Simulation summary

[r2SCAN+rVV10] Ag3TiTe4 (P-43m): ρ = 5.72 g cm⁻³, decomposition energy (negative if stable) = 82 meV per atom, cohesive energy (E_coh) = 3.33 eV/atom, electronic density of states at the Fermi level N(EF) = 1.02 per eV per atom
[r²SCAN] orthorhombic ScAgSn (Ima2): ρ = 7.06 g cm⁻³, decomposition energy (negative if stable) = 9 meV per atom, cohesive energy (E_coh) = 3.86 eV/atom, electronic density of states at the Fermi level N(EF) = 0.19 per eV per atom
[r²SCAN] monoclinic InRuO4 (P2_1/c): ρ = 6.61 g cm⁻³, decomposition energy (negative if stable) = 5 meV per atom, cohesive energy (E_coh) = 4.71 eV/atom
[r²SCAN] BiInO3 (Pna21): ρ = 8.73 g cm⁻³, decomposition energy (negative if stable) = 29 meV per atom, cohesive energy (E_coh) = 4.18 eV/atom
[r2SCAN+rVV10] tetragonal AuGaSn (P4/nmm): ρ = 9.83 g cm⁻³, decomposition energy (negative if stable) = 48 meV per atom, cohesive energy (E_coh) = 3.55 eV/atom, electronic density of states at the Fermi level N(EF) = 0.32 per eV per atom
[r²SCAN] trigonal CuScS2 (P3m1): ρ = 3.96 g cm⁻³, decomposition energy (negative if stable) = -30 meV per atom, cohesive energy (E_coh) = 4.95 eV/atom
[r²SCAN] orthorhombic Ba3GeO4 (Pnma): ρ = 5.77 g cm⁻³, decomposition energy (negative if stable) = 66 meV per atom, cohesive energy (E_coh) = 5.19 eV/atom
[r²SCAN] cubic Sr6HfO8 (Fm-3m): ρ = 5.31 g cm⁻³, decomposition energy (negative if stable) = 24 meV per atom, cohesive energy (E_coh) = 5.83 eV/atom
[r²SCAN] K2LiBO3 (C2): ρ = 2.53 g cm⁻³, decomposition energy (negative if stable) = -13 meV per atom, cohesive energy (E_coh) = 4.80 eV/atom; vs expt.: density 2.5 g/cm³ (single crystal, calculated from the measured cell, X-ray diffraction)
[r2SCAN+U] cubic Ca6VO8 (Fm-3m): ρ = 3.36 g cm⁻³, decomposition energy (negative if stable) = 28 meV per atom
[r²SCAN] NaCl-type yttrium arsenide: ρ = 5.51 g cm⁻³, decomposition energy (negative if stable) = -293 meV per atom, cohesive energy (E_coh) = 5.32 eV/atom, electronic density of states at the Fermi level N(EF) = 0.08 per eV per atom; vs expt.: density 5.59 g/cm³ (298 K), cohesive energy 1043 kJ/mol, or 5.405 eV per atom (heats of formation)
[r²SCAN] monoclinic MgZn2Te3 (Cc): ρ = 4.92 g cm⁻³, decomposition energy (negative if stable) = 13 meV per atom, cohesive energy (E_coh) = 2.63 eV/atom
[r2SCAN+rVV10] monoclinic Li2Sn2S3 (C2/m): ρ = 3.87 g cm⁻³, decomposition energy (negative if stable) = 45 meV per atom, cohesive energy (E_coh) = 3.67 eV/atom
[r2SCAN+rVV10] orthorhombic LiSr3Al (Cmcm): ρ = 2.65 g cm⁻³, decomposition energy (negative if stable) = 35 meV per atom, cohesive energy (E_coh) = 2.31 eV/atom, electronic density of states at the Fermi level N(EF) = 0.79 per eV per atom
[r²SCAN] orthorhombic ReP3 (Pnma): ρ = 7.47 g cm⁻³, decomposition energy (negative if stable) = 13 meV per atom, cohesive energy (E_coh) = 4.84 eV/atom; vs expt.: ReP3 (phase not stated): density 7.3 g/cm³ (pycnometer)
[OFR2] monoclinic Ag5Ga (C2/m): ρ = 10.13 g cm⁻³, electronic density of states at the Fermi level N(EF) = 0.30 per eV per atom
[r2SCAN+rVV10] trigonal Ca4Bi2O9 (P-3c1): ρ = 5.59 g cm⁻³, decomposition energy (negative if stable) = 14 meV per atom, cohesive energy (E_coh) = 4.95 eV/atom
[r2SCAN+rVV10] CsSmSiS4 (P212121): ρ = 3.87 g cm⁻³, decomposition energy (negative if stable) = -53 meV per atom; vs expt.: CsSmSiS4 (orthorhombic): density 3.814 g/cm³ (single crystal, X-ray density)
[r²SCAN] LiAgAl2Se4 (I-4): ρ = 4.21 g cm⁻³, decomposition energy (negative if stable) = -2 meV per atom, cohesive energy (E_coh) = 3.73 eV/atom
[r²SCAN] orthorhombic Ca2ZnN (Cmcm): ρ = 3.25 g cm⁻³, decomposition energy (negative if stable) = 62 meV per atom, cohesive energy (E_coh) = 3.27 eV/atom, electronic density of states at the Fermi level N(EF) = 0.35 per eV per atom
[r²SCAN] tetragonal Ag2MgSnTe4 (I-42m): ρ = 5.36 g cm⁻³, decomposition energy (negative if stable) = 8 meV per atom, cohesive energy (E_coh) = 2.85 eV/atom
[r²SCAN] orthorhombic Y3Rh (Pnma), NM calculation: ρ = 5.63 g cm⁻³, cohesive energy (E_coh) = 4.96 eV/atom, electronic density of states at the Fermi level N(EF) = 1.233 per eV per atom
[r2SCAN+rVV10] orthorhombic Pb3TiO5 (Pmm2): ρ = 8.68 g cm⁻³, decomposition energy (negative if stable) = 14 meV per atom, cohesive energy (E_coh) = 5.16 eV/atom
[r²SCAN] monoclinic Sm2Pd4Ga3 (C2/m): ρ = 9.38 g cm⁻³, decomposition energy (negative if stable) = 71 meV per atom, electronic density of states at the Fermi level N(EF) = 0.58 per eV per atom